* AgAlSSe (Cc), +1.5% biaxial strain in the (010) plane: PW91 effective mass of electrons 0.16 m₀
* LaYGa2O6 (I-42m): r2SCAN effective mass of electrons 0.75 m₀
* Cs3Cl2Br (Immm): PBE effective mass of electrons 0.41 m₀
* HfZr3O8 (C2/m), at 8 GPa: PBEsol effective mass of electrons 0.74 m₀
* BaSrZrHfO6 (F-43m): LAK effective mass of electrons 0.53 m₀
* GeTi3O8 (P2/m): PBEsol+U effective mass of electrons 0.81 m₀
* Na2Zn2CSe (P4mm), -2.4% uniaxial strain along [001]: RPBE+D3 effective mass of electrons 0.13 m₀
* BaSrTi2O6 (Pmm2), at 3 GPa: GLLB-SC effective mass of electrons 0.78 m₀
* GeBi2Te4, ultrathin sheet, +1% uniaxial strain along a shortest lattice vector: SCAN effective mass of electrons 0.09 m₀
* defect chalcopyrite ZnGa2S4, +1% biaxial strain in the (001) plane: PBE effective mass of electrons 0.22 m₀
* Sr2HfSnO6 (I4/m): r2SCAN effective mass of electrons 0.40 m₀
* wurtzite SnC, +0.75% biaxial strain in the (0001) plane: GLLB-SC effective mass of electrons 0.08 m₀